First-principles data

r²SCAN gives TiUCdO₆ [P3̄1c, no. 163] an electric field gradient Vzz at Cd of 1.24 ×10²¹ V/m², an asymmetry parameter of the electric field gradient at Cd of 0.00, an electric field gradient Vzz at U of 49.8 ×10²¹ V/m², an asymmetry parameter of the electric field gradient at U of 0.00, an electric field gradient Vzz at Ti of 1.81 ×10²¹ V/m² and an asymmetry parameter of the electric field gradient at Ti of 0.00.
r²SCAN gives WRh9Ga2 [P4/mmm] a lightness (L*) of 85, a redness (a*) of -1, a CIE b* of 0.00 and a CIELAB chroma of 1.
r²SCAN gives Ta₃GdO₉ [P2₁/m, no. 11] a mh* along b of 1.8 m₀, a mh at 19° to the (001) plane normal of 3.6 m₀ and an effective hole mass along a direction 19° from the a axis of 12 m₀.
r2SCAN+rVV10 predicts that PdSiTe4 [C2/m] (remark: metallic, and in good metals electrons carry most of the heat) has a Pugh's ratio B/G of 1.93, a speed of longitudinal sound waves of 3.34 km s⁻¹, a shear wave velocity of 1.85 km s⁻¹, an average elastic wave velocity vm of 2.06 km s⁻¹, a θD of 207 K and a minimal lattice thermal conductivity (k_min) of 0.44 W m-1 K-1.